{"compound": "P63/mmc Ti2InN(0001) on Fm-3m Cu(100), fit 3", "method": "r2SCAN+rVV10", "interfacial work of separation [J/m2]": 4.47, "shortest interatomic distance across the interface [angstrom]": 2.51, "junction contact potential [eV]": 0.220}
{"compound": "Co2AlSi2(0001) grown on Nb3Se4(10-10)", "method": "r2SCAN+rVV10", "interfacial work of separation [J/m2]": 1.59, "shortest interatomic distance across the interface [angstrom]": 2.51, "junction contact potential [eV]": 1.59}
{"compound": "In(001) grown on triclinic HfZrO4(001) [baddeleyite (001)]", "method": "r2SCAN+rVV10", "remark": "this method failed a lab check: work of separation", "interfacial work of separation [J/m2]": 0.588}
{"compound": "Na2O(110) grown on Si(110), lattice match 3", "method": "r2SCAN+rVV10", "interfacial work of separation [J/m2]": 2.09, "shortest interatomic distance across the interface [angstrom]": 1.73, "interfacial dipole [eV]": -3.93}